Computed values

CdZn3Se3Te in R3m | v2-sregTM | calculated bandgap energy 1.19 eV
RbK2OCl in P4/mbm | SevenNet-l3i5 (machine-learned potential) | shear modulus (VRH average) 10.91 GPa | VRH-averaged elastic modulus E 26.94 GPa | elastic stiffness coefficient c11 29.92 GPa | elastic stiffness coefficient c12 9.46 GPa | elastic stiffness coefficient c13 8.27 GPa | elastic stiffness coefficient c33 41.34 GPa
CdHg4Se2Te3 in I-4m2 | N12 | volume per atom 32.9 Å^3/atom
Pd9AlIn2 in Immm, +1.6% (001) biaxial strain | HSEsol | D(E) averaged from about 0.4 eV below to about 0.4 eV above EF 0.286 states/eV per atom | strain-induced change in total energy 4.364 meV/atom | average in-plane normal stress (+ tensile, − compressive) 2.536 GPa
FrOsF6 in R-3 | PBEsol | shear modulus (VRH average) 5.10 GPa | VRH-averaged elastic modulus E 12.66 GPa | elastic stiffness coefficient c11 16.65 GPa | elastic stiffness coefficient c12 2.64 GPa | elastic stiffness coefficient c13 2.93 GPa | elastic stiffness coefficient c33 23.64 GPa
La2Rh in P-3m1 | r2SCAN | formation energy -0.58 eV atom⁻¹
KSrSb in F-43m | vdW-DF2 | formation energy -0.85 eV atom⁻¹
LuNi2Si2 in I4/mmm, +2% uniaxial deformation along [100] | PBEsol | lowest ω_opt(Γ) (< 0 if imaginary) 134.6 cm^-1